DFT results

DFT (r2SCAN) run on SrCe5Ni3 (R-3m, No. 166) finished: computed band-gap energy = 0.00 eV
hybrid DFT (HSE06) run on Mn5Fe2S8 (Cm, No. 8) finished: computed band-gap energy = 1.98 eV
hybrid DFT (HSE06) run on Sc2Ti2O7 (C2/m) finished: computed band-gap energy = 3.96 eV
DFT (r2SCAN) run on Y2Si (Pnma, No. 62), spin polarization neglected finished: computed band-gap energy = 0.00 eV
hybrid DFT (HSE06) run on AgHg6InSi4O4F24 (C2, No. 5) finished: computed band-gap energy = 1.08 eV
hybrid DFT (HSE06) run on CrPoBr (P21/m, No. 11) finished: computed band-gap energy = 1.01 eV
hybrid DFT (HSE06) run on TlPbOI (C2/m) finished: computed band-gap energy = 2.88 eV
DFT (r2SCAN) run on Ti2Pb (P63/mmc) finished: computed band-gap energy = 0.00 eV
r2SCAN+rVV10 run on CoNi2P (P63cm) finished: computed band-gap energy = 0.00 eV
r2SCAN+rVV10 run on Zr2Te5 (Pmma, No. 51) finished: computed band-gap energy = 0.00 eV
hybrid DFT (HSE06) run on PtSnO4 (Pmc21) finished: computed band-gap energy = 3.23 eV
r2SCAN+rVV10 run on CuZrSbO5 (Cc, No. 9) finished: computed band-gap energy = 0.00 eV